Calculated properties

- ZrPt$_2$Se$_5$Te in Cm, No. 8: rev-vdW-DF2 cell volume per atom 24 Å^3/atom
- CrSi in P21/c, -2% uniaxial strain along [100]: r2SCAN density of states within about 0.2 eV of the Fermi energy 0.583 states/eV per atom, E(ε) − E(0) 5.614 meV per atom, longitudinal stress in uniaxial tension (+) or compression (−) -7.884 GPa
- BaCoZnAl in R3m, +3% biaxial strain in the (11-20) plane: CHGNet 0.3.0 (machine-learned potential) E(ε) − E(0) 8.141 meV per atom, mean in-plane stress σ$_∥$ (positive = tensile) 1.892 GPa
- SrPd$_2$AsP$_3$ in Imm2, No. 44: r2SCAN+SOC calculated E$_{gap}$ 0.0 eV
- TiNbAlC in P$\bar{3}$m1, No. 164, P$\bar{3}$m1 chemical order, 17% hetero-pairs: PBEsol density of states within about 0.4 eV of the Fermi energy 0.361 states/eV per atom, energy relative to the P$\bar{3}$m1 ordering with 0% unlike pairs -8.672 meV per atom
- B$_2$Al$_5$As$_4$Bi$_3$ in R3m, No. 160, P = 1 GPa: r2SCAN unit cell dimension a 4.025 Å, lattice parameter c 70.20 Å, density ρ 5.480 g cm⁻³, avg. NN distance r$_{NN}$ 2.420 Å, min. B–1NN distance 2.358 Å, distance from B to its farthest first-shell neighbor 2.447 Å
- C2H8ClN5O in P-1, -3% uniaxial strain along [001]: LDA calculated E$_{gap}$ 4.4 eV
- MgLaIrGe$_2$ in I$\bar{4}$m2, No. 119: rMGGAC density of states within about 0.2 eV of the Fermi energy 0.399 states/eV per atom
- In$_2$AlBP$_4$ in Amm2, No. 38: PBEsol heat of formation -0.1 eV per atom
- CaPtAl2 in Cmcm: HSE06 density of states within about 0.2 eV of the Fermi energy 0.365 states/eV per atom
- Nb$_4$W$_5$Mo in P4/mmm, No. 123, [100] axis strained uniaxially by -1.6%: PBEsol cell volume per atom 16 Å^3/atom
- TiNiAl$_3$ in P3m1, No. 156: r2SCAN cell volume per atom 16 Å^3/atom